DFT results

* trigonal TiZrO (space group P3m1): HISS+SOC density of states within about 0.4 eV of the Fermi energy 0.248 states/eV per atom
* hexagonal Zr3O (space group P6322), Sc_Zr center, 1 in 18: r2SCAN+SOC density of states within about 0.4 eV of the Fermi energy 0.639 states/eV per atom
* rhombohedral LaPt4CuGa2 (space group R-3m), Zn_Ga center, 25% Zn: HSE06 density of states within about 0.4 eV of the Fermi energy 0.347 states/eV per atom
* hexagonal Sr5Ir3O12 (space group P-62m), Ru_Ir center, 1 in 6: r2SCAN+D3(BJ) (remark: doubtful: the cells may be in different spin or electronic states, so their differences needn't come from the stated change) density of states within about 0.4 eV of the Fermi energy 0.285 states/eV per atom
* cubic Hf8PtAu15Al8 (space group F-43m): revTPSS (remark: doubtful) density of states within about 0.4 eV of the Fermi energy 0.278 states/eV per atom
* trigonal Ta2WN3 (space group P3), V_N^× center, 36-atom cell: HSE06 density of states within about 0.4 eV of the Fermi energy 0.262 states/eV per atom
* tetragonal Au6Ag (space group P4/mmm), Ni_Au center (12-fold site), 1 in 24: rev-vdW-DF2 density of states within about 0.4 eV of the Fermi energy 0.388 states/eV per atom
* orthorhombic Cu2GeSe3, Mo_Cu center, 10% Mo: GGA-PBEsol density of states within about 0.4 eV of the Fermi energy 0.272 states/eV per atom
* monoclinic MgBi2 (space group C2/m), V_Bi^× center (12-fold site), 36-atom cell: HISS (remark: doubtful: the cells may differ in a second way, such as a distortion that only some of them made, so their differences needn't come from the stated change) density of states within about 0.4 eV of the Fermi energy 0.311 states/eV per atom
* monoclinic AgAuTe (space group C2/m): HSE06 density of states within about 0.4 eV of the Fermi energy 0.143 states/eV per atom
* cubic ZrMn4In (space group F-43m): HSEsol (remark: doubtful: the result may owe much to the strain of another method's geometry) density of states within about 0.4 eV of the Fermi energy 0.382 states/eV per atom, spin polarization near the Fermi level 12.24 %, max. atomic spin moment m_s 3.557 μ_B
* trigonal BaInGe (space group P3m1), C_i^× center, 27-atom cell: GGA-PBEsol density of states within about 0.4 eV of the Fermi energy 0.417 states/eV per atom